Crystal & Symmetry & System & Theory & Remark & Copper interstitial migration energy along the most favorable pathway [eV] \\
\hline
BaCaNb$_{4}$N$_{8}$ & P$\bar{3}$1m & - & r2SCAN (on a learned potential's structures, which DFT didn't relax again where its forces were small, with any size correction from that potential's own relaxations) & - & 0.742 \\
SrCoRuO5 & P21/c & ion: Cu, by: interstitial, directions: 1 & r2SCAN+U (on a learned potential's structures, which DFT didn't relax again where its forces were small, with any size correction from that potential's own relaxations) & here with no correction for the supercell's size & 1.359 \\
CoZr$_{2}$O$_{5}$ & Cmcm & ion: Cu, by: interstitial, directions: 1 & r2SCAN+U (on a learned potential's structures, which DFT didn't relax again where its forces were small, with any size correction from that potential's own relaxations) & - & 1.261 \\
clinopyroxene magnesium metagermanate & - & - & r2SCAN (on a learned potential's structures, which DFT didn't relax again where its forces were small, with any size correction from that potential's own relaxations) & - & 1.342 \\